Calculated properties

- ordered W<sub>0.75</sub>Mo<sub>0.25</sub>S<sub>2</sub> (Imm2): r²SCAN+D3(BJ) longest distance from W to its first shell of neighbours 2.405 Å